DFT results

r²SCAN+rVV10 run on unsupported 6-cation-layer (010) slab cleaved from ferroelectric o-Hf0.5Zr0.5O2 (Pca21), polar axis c, Hf and Zr in alternate planes, 2×1 cell, bare, doped with 1 Ge for Hf per 53 Å² cell, dopants in the middle layers (remark: not checked against measurements) finished: energy of solution of germanium from rutile GeO2, forming monoclinic HfO2 = 0.336 eV per Ge, absolute change on doping in the vacuum-level difference between the two faces = 0.24 eV